Formula, Symmetry, Case, Method, Remark, ΔEf [eV per atom], measured
ZrSiC2, #160, -, DFT-r2SCAN, -, -0.1, -
NbVTe5, #38, -, DFT-PBE, -, -0.1, -
ordered PbHf0.5Zr0.5O3, #123, -, DFT-PBEsol, -, -2.6, -
TaV3O8, Cmmm, -, DFT-PBE, doubtful, -2.5, -
CuNb, #166, -, rSCAN, doubtful: it includes the strain energy of another functional's geometry, 0.3, -
Cd4ZnO5, I4/mmm, -, MACE-MPA-0 (machine-learned potential), -, -1.2, -
ordered Cd0.75Zn0.25S0.5Se0.5, #35, -, MACE-MPA-0+D3(BJ) (machine-learned potential), -, -0.7, -
SnHfSe4, #164, -, PBE+D3(BJ), -, -0.8, -
RuNb2ZrSi4, #6, -, DFT-PBE, doubtful: it includes the strain energy of another functional's geometry, -0.6, -
BiWBr, #187, -, rev-vdW-DF2, doubtful: it includes the strain energy of another functional's geometry, 0.5, -
Nd3Mn4Cu4, Cmcm, -, DFT-PBE, -, 0.1, -
Au2InSb3, #44, -, DFT-r2SCAN, -, 0.0, -
9R-barium germanate, #166, -, DFT-PBE, -, -2.2, -
AgLiP2Te6, #5, -, DFT-PBEsol, -, 0.0, -
BeCd2MgTe4, #8, -, DFT (LDA), doubtful: it includes the strain energy of another functional's geometry, -0.4, -
HfCdRb2Se4, #187, -, DFT-PBE, -, -0.8, -
Sr2SnTiO6, I4/m, -, DFT-PBEsol, -, -2.8, -
Nb3HfO8, #71, -, DFT-PBEsol, -, -2.8, -
ordered Ge1.5Si1.5N4, #174, -, DFT-PBE, -, -0.5, -
spinel nickel germanate, -, magnetic ordering: ferromagnetic, DFT (LDA), doubtful: it includes the strain energy of another functional's geometry, -1.3, -
lead scandium niobate, #38, -, MACE-MPA-0 (machine-learned potential), -, -2.4, -
SnFe4Nb5Hf4, #140, -, DFT-PBE, -, -0.1, -
YLuO3, P21/m, -, MACE-MPA-0+D3(BJ) (machine-learned potential), -, -3.8, -
TaPb2ScO6, #38, -, DFT-r2SCAN, doubtful: it includes the strain energy of another functional's geometry, -2.6, -
SiGe5N8, Pm, -, DFT (LDA), -, -0.6, -
Hf2N2O, #12, -, DFT-r2SCAN, -, -2.5, -
FeCr3C4, Pmmm, -, DFT-PBEsol, doubtful: it includes the strain energy of another functional's geometry, 0.2, -
β-lithium gallium oxide, -, -, MACE-MPA-0 (machine-learned potential), -, -2.2, -
rock-salt indium(III) arsenide, -, -, revPBE, -, -0.1, InAs (F-43m): formation enthalpy = -58.6 kJ/mol (298 K)
InLi3O2, Cmme, -, DFT-PBEsol, -, -1.3, -
ordered W0.5Mo0.5S2, #187, -, r2SCAN+rVV10, doubtful: it includes the strain energy of another functional's geometry, -1.0, -
GaAl2N3, P3m1, P3m1 order with 33% unlike pairs, PBEsol+D3(BJ), doubtful: it includes the strain energy of another functional's geometry, -1.2, -